First-principles data

When a parallel bilayer of WSi2N4 midway between AbBcBbA BcCaCcB and AbBcBbA CaAbAaC stacking (stacking listed bottom to top, anions in uppercase, symmetric dual-gate doping, electronic temperature 300 K, fixed atomic positions) is calculated with rev-vdW-DF2 (remark: not checked against measurements), the electronic free energy relative to AbBcBbA BcCaCcB stacking with 3×10¹³ holes per cm² is 11.71 meV per unit cell, the electronic free energy relative to AbBcBbA BcCaCcB stacking with 1×10¹³ holes per cm² is 11.74 meV per unit cell, the electronic free energy relative to AbBcBbA BcCaCcB stacking with 0.3×10¹³ holes per cm² is 11.67 meV per unit cell, the electronic free energy relative to AbBcBbA BcCaCcB stacking with no carriers is 11.60 meV per unit cell, the electronic free energy relative to AbBcBbA BcCaCcB stacking with 0.3×10¹³ electrons per cm² is 11.68 meV per unit cell and the electronic free energy relative to AbBcBbA BcCaCcB stacking with 1×10¹³ electrons per cm² is 11.71 meV per unit cell.